DFT results

Formula  Symmetry  System  Theory  Remark  Result
YZnSbO  P4/nmm  -  DFT (PBEsol)  -  formation energy -1.7 eV per atom
Ag2In3Sn  C2/m  -  AM05  doubtful: it includes the strain energy of another functional's geometry  formation energy 0.0 eV per atom
C14H12F4Br2N2  P2_1/c  -  HSE06+D3  doubtful: two programs disagree under rVV10  me* 3.74 m₀
Y2AuPd3  P4mm  +0.5% uniaxial strain along [100]  r2SCAN meta-GGA  -  lattice parameter c 8.956 Å; density ρ 9.819 g/cm³; mean nearest-neighbour (NN) spacing 2.939 Å; minimum distance from Au to its nearest neighbors 2.959 Å; distance from gold to the furthest atom in its first coordination sphere 3.013 Å; average lateral strain -0.189 %
CuNi2AuIn2  Cmmm  on the lattice of PdNi2AuIn2  r2SCAN meta-GGA  -  DOS near EF (about ±0.2 eV) 0.562 states/eV per atom
MoW2Se4Te2  P3m1  -  DFT-LDA  doubtful: it includes the strain energy of another functional's geometry  formation energy -0.5 eV per atom
Nb2Ir5Al  Pmmm  -  DFT (PBEsol)  -  DOS near EF (about ±0.2 eV) 0.372 states/eV per atom
LuHfNi2Ga4  Amm2  -  r2SCAN meta-GGA  -  formation energy -0.6 eV per atom